Sn2GeSeTe2 (P3m1, trigonal), (11-20) surface plane, 4.3 Å film; PBE; ionization potential 4.75 eV
SnS2 (I-42d), (110) surface, 8.7 Å film; HSE06@PBE; ionization potential 7.36 eV [experiment: SnS2 (P-3m1): ionisation energy 6.44 eV (single crystal, 300 K, slight surface contamination, possible band bending, XPS)]
HfZrPtS6 (hafnium zirconium platinum sulfide), neutral S on the Pt site in a sheet, 36-atom cell; vdW-DF2 (remark: doubtful); ionization potential 6.49 eV
K2PtC2 (P-3m1), (11-20) surface, 7.8 Å film; PBE; ionization potential 2.63 eV
Ag2HgSiTe4 (I-42m, tetragonal), (100) surface plane, 12.6 Å film; HSEsol; ionization potential 5.90 eV
Sn2CGe (R3m, rhombohedral), (11-20) surface plane, 5.9 Å film; revPBE; ionization potential 4.23 eV
ordered Mg0.4Cd0.2Hg0.4S0.4Te0.6 (Cm, monoclinic), (010) surface plane, 6.5 Å film; PBE; ionization potential 5.48 eV
Pb2P2S7 (C2, monoclinic), (001) surface plane, 14.6 Å film; HSE06@PBE; ionization potential 6.37 eV
ferroelectric LiNbO3, (11-20) surface plane, 10.1 Å film; LDA; ionization potential 7.29 eV
GaAl2P3 (gallium aluminum phosphide) (P3m1, trigonal), (11-20) surface plane, 9.6 Å film; HSE06@PBE; ionization potential 6.06 eV
BaH2 (barium hydride) (Pnma, orthorhombic), (001) surface plane, 11.6 Å film; PBEsol; ionization potential 3.65 eV
Na3As-type Na3P, (0001) surface plane, 13.3 Å film; HSE03; ionization potential 2.91 eV
ordered PbSe0.5Te0.5 (Pmc21, orthorhombic), (110) surface plane, 15.9 Å film; PBEsol; ionization potential 4.51 eV
ordered Sc0.6Al0.4N (C2/m, monoclinic), (100) surface plane, 8.8 Å film; PBEsol; ionization potential 4.04 eV
TiS2 (titanium sulfide), nanosheet; r²SCAN; ionization potential 5.86 eV
SnBiSbTe4 (R3m, rhombohedral), nanosheet, 2 layers; HSE06 (remark: doubtful); ionization potential 4.95 eV